NH2 on GaN(0001) with a 3/4-monolayer H termination on surface Ga (25% of top Ga uncapped) (coverage 0.95 per nm², reacted: NH3 (with H from the surface, on Ga)) was studied in RPBE-D3//r2SCAN+rVV10 (remark: not checked against measurements; the slab has an unscreened polarization field; other products may be lower), where its reactive adsorption energy from the gas (negative if exothermic) equals -3.02 eV. Within ωB97M-V//r2SCAN+rVV10, Cl2/Si0.5Ge0.5(100) with OH bonded to the dimer Si and H bonded to the dimer Ge, alternating from side to side along the row (coverage 0.82 per nm², reacted: split into Cl (on Ge) and Cl (on Si), 1 Cl-Cl bond opened) (remark: not checked against measurements; one random arrangement of the alloy; other products may be lower) is found to have a reactive adsorption energy from the gas (negative if exothermic) of -3.83 eV.